PBEsol on HSE06 geometries run on SiO₂ on polar GaN surfaces, Ga dangling bond (backed by three N) with added F (charge 0; at the interface at the Ga face (0001) of GaN; nearest its centre are F at 0.9 Å, Ga at 0.9 Å and N at 2.3 Å) in a stack (remark: atoms' shifts narrowly missed their lab check; one small model of the interface) finished: initial-state Ga 2p binding-energy shift caused by the defect (one atom 3.9 Å from the defect's centre) = 0.07 eV, initial-state N 1s binding-energy shift caused by the defect (one atom 4.0 Å from the defect's centre) = 0.07 eV